Task: estimate the r²SCAN result for a neutral Vac<sub>Ge</sub> center in BaGaGe (No. 194) (Ge-rich) (remark: Another defect let the crystal relax to a form that is 3 meV per atom lower, so the crystal may be unstable, though in a metal so small a gain may come from the sampling of k-points).
Answer: formation energy 1.84 eV

Q: What does r²SCAN give for the antifluorite Li<sub>2</sub>Se (110) surface (top layer a half layer of Li<sub>2</sub>Se, then Li<sub>2</sub>Se)?
A: The directionally averaged tensile surface stress is 0.1 N/m.